DFT results

BEEF-vdW run on SrAcFeO4 [I4mm, #107], neutral vacancy on the Fe sublattice (V_{Fe}), 35-site supercell, all Δμ = 0 relative to the elemental phases (remark: doubtful: it includes the strain energy of another functional's geometry) finished: defect formation enthalpy ΔHf = 1.76 eV
PET-OMat-S+D3(BJ) (machine-learned potential) run on In2Ga2SeTe3 [P3m1, #156], neutral vacancy on the Te sublattice (V_{Te}) (site 1 of 3), 32-site supercell, all Δμ = 0 relative to the elemental phases finished: defect formation enthalpy ΔHf = 1.72 eV
r²SCAN+SOC run on Hg3ZnS2Se2 [Cmm2, #35], neutral antisite Hg on the Zn sublattice (Hg_{Zn}), 32-site supercell, all Δμ = 0 relative to the elemental phases (remark: doubtful: it includes the strain energy of another functional's geometry) finished: defect formation enthalpy ΔHf = 1.24 eV
PET-OMat-S (machine-learned potential) run on SrCa2Ir [Cmcm, #63], neutral antisite Ca on the Sr sublattice (Ca_{Sr}), 24-site supercell, all Δμ = 0 relative to the elemental phases finished: defect formation enthalpy ΔHf = -0.09 eV
LDA run on HfSn3O8 [Immm, #71], neutral vacancy on the O sublattice (V_{O}) (site 1 of 3), 24-site supercell, all Δμ = 0 relative to the elemental phases (remark: doubtful: it includes the strain energy of another functional's geometry) finished: defect formation enthalpy ΔHf = 4.75 eV
optB88-vdW run on Li2HfBr6 [P-31m, #162], neutral F interstitial defect (F_{i}), 27-site supercell, all Δμ = 0 relative to the elemental phases (remark: doubtful: it includes the strain energy of another functional's geometry) finished: defect formation enthalpy ΔHf = -1.49 eV
r²SCAN run on YRh4NiGa2 [P4/mmm, #123], neutral vacancy on the Ga sublattice (V_{Ga}) (8-fold site), 32-site supercell, all Δμ = 0 relative to the elemental phases finished: defect formation enthalpy ΔHf = 3.47 eV
HSE run on CsTlIn2I4 [P2/m, #10], neutral vacancy on the I sublattice (V_{I}) (next to 1 Cs, 3 In and 2 Tl), 32-site supercell, all Δμ = 0 relative to the elemental phases (remark: doubtful: it includes the strain energy of another functional's geometry) finished: defect formation enthalpy ΔHf = 2.62 eV
PET-MAD-S 1.6 (machine-learned potential) run on BaSrBiAt [R3m, #160], neutral antisite Ba on the Sr sublattice (Ba_{Sr}), 28-site supercell, all Δμ = 0 relative to the elemental phases finished: defect formation enthalpy ΔHf = -0.26 eV
r²SCAN run on Li2InAlSe4 [I-42m, #121], neutral Cu interstitial defect (Cu_{i}), 40-site supercell, all Δμ = 0 relative to the elemental phases finished: defect formation enthalpy ΔHf = 1.85 eV
GGA-PBEsol run on Sr3Pd4Sb4 [Pmmm], neutral Sr-on-Sb antisite (3-fold site), 33-atom cell, from the pure elements finished: defect formation enthalpy ΔHf = 1.65 eV
r²SCAN run on stillwellite-type strontium borophosphate, neutral vacancy on the O sublattice (V_{O}) (next to 2 B), 24-site supercell, all Δμ = 0 relative to the elemental phases finished: defect formation enthalpy ΔHf = 6.49 eV
r²SCAN run on Nb6Mn3O11 [P-3m1, #164], neutral vacancy on the Nb sublattice (V_{Nb}), 40-site supercell, all Δμ = 0 relative to the elemental phases (remark: not the ground state) finished: defect formation enthalpy ΔHf = 3.43 eV
GGA-PBEsol run on La6PtSe5 [C2/m, #12], neutral vacancy on the Se sublattice (V_{Se}) (site 3 of 3), 36-site supercell, all Δμ = 0 relative to the elemental phases finished: defect formation enthalpy ΔHf = 4.83 eV
HSE run on YRhNiB2C [I-4m2, #119], neutral antisite Rh on the Ni sublattice (Rh_{Ni}), 30-site supercell, all Δμ = 0 relative to the elemental phases (remark: doubtful: it includes the strain energy of another functional's geometry) finished: defect formation enthalpy ΔHf = -0.34 eV
LDA run on orthorhombic strontium digermanide, neutral vacancy on the Sr sublattice (V_{Sr}) (11-fold site), 24-atom simulation cell, Ge-rich chemical potentials (remark: doubtful: it includes the strain energy of another functional's geometry) finished: defect formation enthalpy ΔHf = 2.49 eV
SCAN run on CsKSb3 [Fmmm, #69], neutral Sb self-interstitial (Sb_{i}), 30-site supercell, all Δμ = 0 relative to the elemental phases (remark: doubtful: it includes the strain energy of another functional's geometry) finished: defect formation enthalpy ΔHf = 0.82 eV
r²SCAN run on gamma-Cu9Al4, neutral vacancy on the Cu sublattice (V_{Cu}) (site 4 of 6), 52-atom simulation cell, Al-rich chemical potentials (remark: doubtful) finished: defect formation enthalpy ΔHf = 0.53 eV
GGA-PBEsol run on MnCu4In [P63mc], neutral In-on-Cu antisite (site 2 of 2), 36-atom cell, from the pure elements (remark: doubtful) finished: defect formation enthalpy ΔHf = 0.86 eV
BLYP run on Ti6NO2 [P-31m, #162], neutral vacancy on the O sublattice (V_{O}), 27-site supercell, all Δμ = 0 relative to the elemental phases (remark: doubtful: it includes the strain energy of another functional's geometry) finished: defect formation enthalpy ΔHf = 5.71 eV
r²SCAN run on La2Rh3ZnP4 [P-4m2, #115], neutral vacancy on the Rh sublattice (V_{Rh}) (5-fold site), 30-site supercell, all Δμ = 0 relative to the elemental phases finished: defect formation enthalpy ΔHf = 2.08 eV
r²SCAN run on PdGaO2 [P63/mmc], neutral Ga vacancy, 32-atom cell, from the pure elements finished: defect formation enthalpy ΔHf = 7.10 eV
MACE-MPA-0 (machine-learned potential) run on SrPb3S4 [Cmmm, #65], neutral vacancy on the Sr sublattice (V_{Sr}), 32-site supercell, all Δμ = 0 relative to the elemental phases finished: defect formation enthalpy ΔHf = 4.82 eV
HSE run on ZrIr [P21/m, #11], neutral antisite Zr on the Ir sublattice (Zr_{Ir}) (14-fold site), 32-atom simulation cell, Ir-rich chemical potentials (remark: doubtful: it includes the strain energy of another functional's geometry) finished: defect formation enthalpy ΔHf = 5.21 eV
MS0 run on LaN2 [I4/mmm, #139], neutral La self-interstitial (La_{i}), 24-atom simulation cell, La-rich chemical potentials finished: defect formation enthalpy ΔHf = 4.65 eV
GGA-PBEsol run on YSc2In3N6 [P4/mmm, #123], neutral vacancy on the Y sublattice (V_{Y}), 48-site supercell, all Δμ = 0 relative to the elemental phases (remark: doubtful) finished: defect formation enthalpy ΔHf = 9.09 eV
GGA-PBEsol run on GeSiO4 [I41md, #109], neutral antisite Si on the Ge sublattice (Si_{Ge}), 48-site supercell, all Δμ = 0 relative to the elemental phases finished: defect formation enthalpy ΔHf = -3.08 eV
GGA-PBEsol run on GaAl5N4P2 [P3m1, #156], neutral vacancy on the Al sublattice (V_{Al}) (site 1 of 5), 36-site supercell, all Δμ = 0 relative to the elemental phases finished: defect formation enthalpy ΔHf = 4.24 eV
GGA-PBEsol run on Ta2W3C5 [P-6m2], neutral C vacancy (next to 6 Ta), 40-atom cell, from the pure elements finished: defect formation enthalpy ΔHf = 1.02 eV
SevenNet-l3i5 (machine-learned potential) run on Cu2In3Ga [P-4m2, #115], neutral vacancy on the In sublattice (V_{In}) (site 2 of 3), 24-site supercell, all Δμ = 0 relative to the elemental phases finished: defect formation enthalpy ΔHf = 0.85 eV
GGA-PBEsol run on MgY2ScC [P4/mmm, #123], neutral vacancy on the Mg sublattice (V_{Mg}), 40-site supercell, all Δμ = 0 relative to the elemental phases finished: defect formation enthalpy ΔHf = 1.56 eV
PET-OMat-S (machine-learned potential) run on calcium nitride bromide [R-3m, #166], neutral vacancy on the N sublattice (V_{N}), 28-site supercell, all Δμ = 0 relative to the elemental phases finished: defect formation enthalpy ΔHf = 3.28 eV